First-principles data

According to G₀W₀@HSE06, BiRhTe (P213) (start: HSE06, carriers: holes) has a G0W0 hole effective mass along the lightest direction of 0.37 m_e, a one-shot GW effective mass of holes in the heaviest direction of 0.37 m_e, an assured G0W0 hole DOS effective mass of 1.22 m_e, a Nv*K* (holes, G_0W_0) of 6.0 and an assured hole complexity factor (G0W0) of 6.0.

According to DFT-r2SCAN, LiAl(CN2)2 (Pbcn) has an atomic volume of 9.9 Å³/atom.